In2Sc3Y3N8 in P2/m, no. 10 / PBEsol / mean bond length at the Sc site for 6-fold coordination 2.313 angstrom
Sc6As5Se in C2/m, no. 12 / PBEsol / mean bond length at the Sc site for 6-fold coordination 2.704 angstrom
V3Sc2O8 in C2/m, no. 12 / r²SCAN / mean bond length at the Sc site for 6-fold coordination 2.134 angstrom